DFT results

1. In₄NSb₃ (P3m1): hybrid DFT (HSE06) density of states within about 0.2 eV of the Fermi level 0.122 states/eV per atom
2. chalcopyrite CdSiAs₂, +2% [001] uniaxial strain: sX-LDA calculated band gap 1.13 eV [experiment: unstrained CdSiAs2 (chalcopyrite, I-42d): band gap = 1.51 eV]
3. Si2GeSn (Pmm2), +4.5% biaxial strain in the (001) plane, other dimensions held: DFT-PBEsol (remark: without LO-TO splitting) top optical phonon 382 cm⁻¹
4. Nb₃TeI₇ (P3m1), uniaxial ε_[112̄0] = +1.6%, ε_⊥ = 0: rev-vdW-DF2 (remark: doubtful) hole mass (harmonic mean over directions) 2.313 m_e